Calculations on N-decorated O vacancy near the interface of amorphous HfO$_2$ on amorphous SiO$_2$ (2.7 Å into the amorphous HfO2 from interface 1) with HSE06 (remark: one site in one model; the defect moves or rebonds away from this site; includes a wider rearrangement of the stack; this method missed its lab check) yield a transition level above valence band of amorphous HfO2 (+4/+3) of 1.37 eV.

Calculations on H_i point defect near the interface of a-HfO$_2$ on a-Al$_2$O$_3$ (1.1 Å into the amorphous Al2O3 from interface 1, bonded to 1 O at charge +1, bonded to 1 Al + 1 Hf at charge -1) with TASK (remark: one site in one model; a metastable level in HSE06; the same calculation in HSE06 missed its lab check) yield a transition level above valence band of amorphous HfO2 (0/-1) of 1.25 eV.